First-principles data

Calculations on an O atom (bonded to 2 Ga and 1 Zn; 3.32 Å from the defect) at an O vacancy (charge +2; the missing O was bonded to 2 In and 1 Zn; nearest metals In at 2.0 Å, In at 2.1 Å, Zn at 2.3 Å, Ga at 3.1 Å and Zn at 3.2 Å) in amorphous InGaZnO4 of low density (5.24 g/cm³) with DFT (r2SCAN) (remark: such values missed their lab check; a learned potential made the glass; includes a lasting rearrangement of the glass) yield a quadrupole coupling C_Q of ¹⁷O of 4.84 MHz and a field-gradient asymmetry η of 0.80.